Computed values

The reaction HfCpCl3 → Hf(C5H5)Cl2* + Cl* (HfCpCl3 = trichloro(cyclopentadienyl)hafnium) at a full inhibitor layer of acetylacetone (enol) (bound by Hacac → C5H7O2* + ½ H2; 2.7 per nm²) on bare (110) face of tungsten (1.48 nm² slab cell, gas phase at 10 Pa) was studied in transition-state theory on rev-vdW-DF2//r²SCAN+rVV10 (remark: not checked against measurements; from a constrained structure, not a true saddle; with estimated vibrations), where its log k (base 10, k in s⁻¹) for the surface reaction from the adsorbed state at 250 °C equals -4.4.

Within transition-state theory on HSE06-D3(BJ)//r²SCAN+rVV10, the reaction RuCpEt(CO)2 → Ru(C5H5)Et(CO)* + CO (RuCpEt(CO)2 = dicarbonyl(cyclopentadienyl)(ethyl)ruthenium) at a full inhibitor layer of acetic acid (bound by AcOH + OH* → C2H3O2* + H2O; 0.7 per nm²) on methylated amorphous SiO2 with 2.8 Si-CH3/nm² and 1.4 OH/nm² (model of SiOCH) (1.45 nm² slab cell, gas phase at 10 Pa) (remark: not checked against measurements; from a constrained structure, not a true saddle; one patch of a glass that a learned potential made; the slab may have a lower form; with estimated vibrations) is found to have a log k (base 10, k in s⁻¹) for the surface reaction from the adsorbed state at 250 °C of -9.6.

The reaction O-[C3H9Si]* + GaMe3 → O-GaMe2* + [C3H9Si]Me (GaMe3 = trimethylgallium) at a full inhibitor layer of (dimethylamino)trimethylsilane (bound by SiMe3(NMe2) + H* → SiC3H9* + C2H7N; 2.7 per nm²), less one molecule per cell, on OH-terminated amorphous Al2O3 (7.2 OH nm⁻²) (1.11 nm² slab cell, gas phase at 10 Pa) was studied in transition-state theory on rev-vdW-DF2//r²SCAN+rVV10 (remark: not checked against measurements; an unconfirmed saddle; one patch of a glass that a learned potential made; the slab has a lower form; with estimated vibrations), where its log k (base 10, k in s⁻¹) for the surface reaction from the adsorbed state at 250 °C equals -8.4.

The reaction Ru(tmm)(CO)2* + H2 → RuH(CO)2(tmm·H)* (and then RuC6H8O2 leaves to the gas) on AlN(0001), with NH2 on three in four of the top Al atoms and NH3 on the rest, carrying the product of Ru(tmm)(CO)3 → Ru(tmm)(CO)2* + CO (1.00 nm² slab cell, gas phase at 10 Pa) was studied in transition-state theory on rev-vdW-DF2//r²SCAN+rVV10 (remark: not checked against measurements; the polar slab has an unscreened field; the precursor's own reaction is doubtful; the saddle may be that of another motion), where its log k (base 10, k in s⁻¹) for the surface reaction from the adsorbed state at 250 °C equals 3.7.

The reaction MoO2Cl2 → MoO2Cl* + Cl* at a full inhibitor layer of pivalic acid (bound by tBuCOOH → C5H9O* + O* + ½ H2; 2.6 per nm²) on bare (110) face of molybdenum (1.54 nm² slab cell, gas phase at 10 Pa) was studied in transition-state theory on optB88-vdW//r²SCAN+rVV10 (remark: not checked against measurements; from a constrained structure, not a true saddle; the top may be a constrained point on the way into the layer; with estimated vibrations), where its log k (base 10, k in s⁻¹) for the surface reaction from the adsorbed state at 400 °C equals 8.3.

Within transition-state theory on optB88-vdW//r²SCAN+rVV10, the reaction [C2H3O2]* + Ru(tmm)(CO)3 → [C2H3O2]Ru(tmm)(CO)2* + CO (Ru(tmm)(CO)3 = tricarbonyl(trimethylenemethane)ruthenium) at a full inhibitor layer of acetic acid (bound by AcOH + OH* → C2H3O2* + H2O; 3.4 per nm²), less one molecule per cell, on a-WO3 surface (4.1 OH nm⁻²) representing the native oxide of tungsten (1.46 nm² slab cell, gas phase at 10 Pa) (remark: not checked against measurements; an unconfirmed saddle; one patch of a glass that a learned potential made; with estimated vibrations) is found to have a log k (base 10, k in s⁻¹) for the surface reaction from the adsorbed state at 250 °C of -5.9.

The reaction Ru(dmbd)(CO)3 → RuC9H10O3(NH2)* (in which the surface's Si-N bond parts, with what it took from the surface in brackets; Ru(dmbd)(CO)3 = tricarbonyl(2,3-dimethylbutadiene)ruthenium) on amorphous Si3N4 with 4.3 NH2 and 4.3 NH per nm² (1.16 nm² cell, gas at 10 Pa) was studied in transition-state theory on HSE06-D3(BJ)//r²SCAN+rVV10 (remark: r2SCAN+rVV10 missed its lab check on sticking probabilities; its edge-sharing tetrahedra may be unusually reactive; one patch of a glass that a learned potential made; the slab has a lower form; with estimated vibrations), where its log k (base 10, k in s⁻¹) for the surface reaction from the adsorbed state at 250 °C equals -6.5.

The reaction EtI → I* + C2H5* (EtI = iodoethane) on bare (0001) face of ruthenium (1.01 nm² slab cell, gas phase at 10 Pa) was studied in transition-state theory on optB88-vdW//r²SCAN+rVV10 (remark: r2SCAN+rVV10 missed its lab check on sticking probabilities; its electronic state is in doubt; with estimated vibrations), where its log k (base 10, k in s⁻¹) for the surface reaction from the adsorbed state at 250 °C equals 12.0.

The reaction Hacac → C5H7O2* + H* (by C-H scission; Hacac = acetylacetone (enol)) on bare Cu(111) (0.88 nm² cell, gas at 10 Pa) was studied in transition-state theory on optB88-vdW//r²SCAN+rVV10 (remark: r2SCAN+rVV10 missed its lab check on sticking probabilities), where its log k (base 10, k in s⁻¹) for the surface reaction from the adsorbed state at 250 °C equals 1.1.

Within transition-state theory on HSE06-D3(BJ)//r²SCAN+rVV10, the reaction Ru(tmm)(CO)3 → Ru(tmm)(CO)2* + CO (Ru(tmm)(CO)3 = tricarbonyl(trimethylenemethane)ruthenium) at a full inhibitor layer of bis(dimethylamino)dimethylsilane (bound by SiMe2(NMe2)2 + H* → SiC4H12N* + C2H7N; 2.3 per nm²) on hydroxylated monoclinic ZrO2(-111) with 4.5 bridging OH nm⁻² (1.33 nm² slab cell, gas phase at 10 Pa) (remark: not checked against measurements; from a constrained structure, not a true saddle; the reference layer relaxed to a lower form; with estimated vibrations) is found to have a log k (base 10, k in s⁻¹) for the surface reaction from the adsorbed state at 250 °C of -45.4.

The reaction Si-H* + Hf(NMe2)4 → Si-Hf(NMe2)3* + HNMe2 (Hf(NMe2)4 = tetrakis(dimethylamido)hafnium) at a full inhibitor layer of butylphosphonic acid (bound by BuPO3H2 + H* → PC4H10O3* + H2; 5.1 per nm²) on Si(100)-(2×1):H with one H per dimer atom (1.18 nm² slab cell, gas phase at 10 Pa) was studied in transition-state theory on rev-vdW-DF2//r²SCAN+rVV10 (remark: not checked against measurements; a surface atom is drawn up, over an unknown barrier; from a constrained structure, not a true saddle; its electronic state is in doubt; other bonds change too; with estimated vibrations), where its log k (base 10, k in s⁻¹) for the surface reaction from the adsorbed state at 250 °C equals -48.7.

Within transition-state theory on optB88-vdW//r²SCAN+rVV10, the reaction O-H* + AlMe2(OiPr) → O-AlMe(OiPr)* + CH4 (AlMe2(OiPr) = isopropoxodimethylaluminium) on OH-terminated amorphous HfO2 (6.7 OH nm⁻²) (1.19 nm² slab cell, gas phase at 10 Pa) (remark: r2SCAN+rVV10 missed its lab check on sticking probabilities; includes a rearrangement of the surface; one patch of a glass that a learned potential made; with estimated vibrations) is found to have a log k (base 10, k in s⁻¹) for the surface reaction from the adsorbed state at 250 °C of 4.6.

The reaction Hf(NO3)4 → Hf(NO3)3* + NO3* (with one of the surface's OH pulled off it and onto the Hf) on OH-terminated amorphous Ta2O5 (4.7 OH nm⁻²) (1.27 nm² slab cell, gas phase at 10 Pa) was studied in transition-state theory on HSE06-D3(BJ)//r²SCAN+rVV10 (remark: r2SCAN+rVV10 missed its lab check on sticking probabilities; one patch of a glass that a learned potential made; the slab has a lower form; with estimated vibrations), where its log k (base 10, k in s⁻¹) for the surface reaction from the adsorbed state at 250 °C equals 0.1.

The reaction Hf(OiPr)4 → Hf(OiPr)3* + OiPr* (Hf(OiPr)4 = tetraisopropoxohafnium) on TiN(100) (clean surface) (1.78 nm² slab cell, gas phase at 10 Pa) was studied in transition-state theory on rev-vdW-DF2//r²SCAN+rVV10 (remark: this method missed its lab check on sticking probabilities; with estimated vibrations), where its log k (base 10, k in s⁻¹) for the surface reaction from the adsorbed state at 250 °C equals -5.0.

Within transition-state theory on rev-vdW-DF2//r²SCAN+rVV10, the reaction MoCl5 → MoCl4* + Cl* at a full inhibitor layer of bis(dimethylamino)dimethylsilane (bound by SiMe2(NMe2)2 + H* → SiC4H12N* + C2H7N; 2.0 per nm²), less one molecule per cell, on OH-terminated amorphous TiO2 (4.1 OH nm⁻²) (1.46 nm² slab cell, gas phase at 10 Pa) (remark: not checked against measurements; from a constrained structure, not a true saddle; one patch of a glass that a learned potential made; with estimated vibrations) is found to have a log k (base 10, k in s⁻¹) for the surface reaction from the adsorbed state at 400 °C of 8.9.

Within transition-state theory on HSE06-D3(BJ)//r²SCAN+rVV10, the reaction Ru(chd)(CO)3 → C9H7O3Ru* + H* (by C-H scission; Ru(chd)(CO)3 = tricarbonyl(1,3-cyclohexadiene)ruthenium) on native copper oxide modeled as Cu2O(100) with 5.6 bridging OH nm⁻² (1.43 nm² slab cell, gas phase at 10 Pa) (remark: r2SCAN+rVV10 missed its lab check on sticking probabilities; a lower path may exist; with estimated vibrations) is found to have a log k (base 10, k in s⁻¹) for the surface reaction from the adsorbed state at 250 °C of -8.2.